First-principles data

* Ag4Bi in C2/m, on the lattice of Ag4Sn: DFT (PBEsol) Debye characteristic temperature from elastic data 200.2 K
* BeHgGeSe4 in I-4: DFT (PBEsol) Debye characteristic temperature from elastic data 224.9 K
* GaB2P3 in Imm2, #44: PET-MAD-S 1.6 (machine-learned potential) Debye characteristic temperature from elastic data 720.6 K
* KSrSb in P6_3/mmc, #194: r2SCAN meta-GGA Debye characteristic temperature from elastic data 214.7 K